Computed values

crystal, symmetry, system, functional, remark, result
cubic Nb3Cr (1 1 0), Fm-3m, 11.2 Å thick, DFT (r2SCAN), -, E_surf 2.36 J m⁻²
La4YSe5, I4/m, "(001) surface, 11.9 Å film", r2SCAN+SOC, -, E_vac − E_F 2.36 eV
hexagonal MoFeGa, P-62m, "vanadium-on-Mo substitution, 1 of 9 replaced", DFT-PBEsol, "doubtful: the average over energy may be far from the value at the Fermi level itself, and can even change the other way", electronic density of states near the Fermi level (within about 0.4 eV) 0.557 states/eV per atom
monoclinic Cd4HgS4Te (0 1 0), Cm, 4.2 Å thick, hybrid DFT (HSE06), -, ionization energy 6.26 eV
orthorhombic Ca2MgO3 (0 0 1), Immm, 4.9 Å thick, r2SCAN+D4, -, ionization energy 3.16 eV
orthorhombic Sn3O4 (1 0 0), Pbam, 14.6 Å thick, vdW-DF-C09, -, conduction band minimum below the vacuum level 4.37 eV
orthorhombic ZrUS2Se2, Pmn2_1, -, rev-vdW-DF2, -, net spin moment 0.32 Bohr magnetons per atom
rhombohedral MgZnSeTe, R3m, "Bi-on-Se substitution, 1 of 16 replaced", PBEsol+D3(BJ), -, calculated max. energy gap near E_F 1.063 eV; calculated electronic gap between occupied and empty levels 0.139 eV
trigonal HfTa5N6, P-3m1, "neutral N interstitial, simulation box of 48 atoms", r2SCAN+D3(BJ)-ATM, -, electronic density of states near the Fermi level (within about 0.4 eV) 0.282 states/eV per atom
monoclinic MgV2Cl6, C2/m, "ultrathin sheet, number of layers: 1", HSE12, not the ground state, largest on-site spin moment 2.654 μB
ZrAu2Ga, Fm-3m, "(110) surface, 7.0 Å film", DFT-PBEsol, doubtful, electronic density of states near the Fermi level (within about 0.2 eV) 0.710 states/eV per atom
YbVO3, Pnma, "(001) surface, 10.3 Å film", hybrid DFT (HSE06), -, E_vac − E_F 3.46 eV